Computed values

Task: estimate the DFT (PBEsol) result for a V(N)⁰ center (next to 1 Al and 3 Ga) in AlGa2N3 (Imm2, #44) (relative to the pure elements, supercell of 30 atoms).
Answer: formation enthalpy 4.3 eV

Q: What does r2SCAN meta-GGA give for a V(Au)⁰ center in fluorite-type AuGa2 (Ga-rich limit, 24-atom supercell)?
A: The formation enthalpy is 0.9 eV.

Task: estimate the DFT (PBEsol) result for a neutral Ge vacancy (site 6 of 6) in Ge3Si (P3m1) (32-atom cell, Ge-rich) (remark: doubtful).
Answer: formation enthalpy 2.4 eV

Q: What does SevenNet-l3i5 (machine-learned potential) give for an O(i)⁰ center in Zr2Ga (I4/mcm, #140) (Zr-rich limit, 24-atom supercell)?
A: The formation enthalpy is -2.2 eV.

Q: What does rSCAN give for a V(Ti)⁰ center in TiTa2NbC4 (P2/m, #10) (relative to the pure elements, supercell of 32 atoms) (remark: doubtful: it includes the strain energy of another functional's geometry)?
A: The formation enthalpy is 5.6 eV.

Q: What does PBE+D3(BJ) give for a V(Ga)⁰ center (next to 1 Ga and 3 Se) in ordered GaSe0.5S0.5 (P-3m1, #164) (relative to the pure elements, supercell of 32 atoms)?
A: The formation enthalpy is 2.9 eV.

Q: What does MACE-MPA-0 (machine-learned potential) give for a neutral C vacancy (site 1 of 3) in Si6C5Ge (Pmm2) (48-atom cell, from the pure elements)?
A: The formation enthalpy is 2.6 eV.

Q: What does r2SCAN meta-GGA give for a V(Al)⁰ center in ordered CuGa0.5Al0.5O2 (C2/m, #12) (biaxially strained by +2.4% in the (10-10) plane, supercell of 32 atoms, pure-element chemical potentials) (remark: doubtful: it includes the strain energy of another functional's geometry)?
A: The formation enthalpy is 10.1 eV.

Q: What does DFT (PBEsol) give for a V(Ni)⁰ center (site 2 of 4) in ordered Ni2Ge0.5Si0.5 (Pmn21, #31) (relative to the pure elements, supercell of 24 atoms)?
A: The formation enthalpy is 1.1 eV.

Task: estimate the PET-MAD-S 1.6 (machine-learned potential) result for a V(Ti)⁰ center in Ti2InC MAX phase (relative to the pure elements, supercell of 32 atoms).
Answer: formation enthalpy 4.6 eV

Task: estimate the MACE-MPA-0 (machine-learned potential) result for a neutral Se-on-Sn antisite in TiSnS3Se (P3m1) (24-atom cell, from the pure elements) (remark: doubtful: it includes the strain energy of another functional's geometry).
Answer: formation enthalpy 1.7 eV

Q: What does DFT (PBE) give for a Mo(Al)⁰ center in A15 Mo3Al (Pm-3n, #223) (Mo-rich limit, 32-atom supercell)?
A: The formation enthalpy is 0.8 eV.